DFT results

## orthorhombic Au₃In [Pmmn], (001) surface, 5.1 Å film
DFT-HSE06 results
work function: 4.67 eV

## monoclinic In₂AlF₆ [C2/m], (010) surface, 10.8 Å film
DFT-PBEsol results
remark: doubtful
work function: 5.72 eV

## Zr4TiZn [P4/mmm], (101) surface, 9.0 Å film
GAM results
work function: 3.32 eV

## Ru2Co3, (100) film, about 11 Å thick ({211} on the underlying cubic axes), with Fe for the outermost Ru
HISS results
remark: doubtful
work function: 4.38 eV